DFT results

A pair made of a Mg atom occupying a Si lattice site and a Ga atom occupying a Si lattice site in 4H-silicon carbide (P6₃mc) (most stable geometry for each charge state) was studied in r²SCAN (remark: the spin is unsure; not checked against measurements), where its relaxation volume at charge -1, Fermi level at the top of the valence band equals 11.6 Å^3, its relaxation volume of the defect with charge -1, electron chemical potential at the CBM equals 11.3 Å^3, its dE_f/dε_∥ ((001) biaxial strain, tension positive, charge state -1, E_F = E_VBM) equals -259 meV/%, its rate of change of the formation energy with uniaxial-stress tensile strain along [100], q = -1, Fermi energy at the valence band edge, lowest value over orientations equals -110 meV/% and its max. dE_f/dε over orientations (uniaxial stress ∥ [100], tensile ε > 0, q = -1, E_F = E_VBM) equals -90 meV/%.